DFT results

compound; symmetry; case; method; result
carborundum (SiC); No. 8; P_Si defect (site 7 of 7), P doping level: 14.3%; HISS; DOS within ~0.4 eV of EF 0.052 states/eV per atom
MgCd₂O₃; No. 36; (100) facet, 15.8-Å-thick slab; LDA; ionization potential (IP) 6.17 eV
Cu₂CdSnS₂Se₂; No. 42; Pb_Sn defect, on 1 of 4 sublattice sites; MACE-MPA-0 (machine-learned potential); substitutional energy 0.71 eV
AcTlSe2; R-3m; (11-20) surface, 6.8 Å film; PBEsol; electron affinity 3.07 eV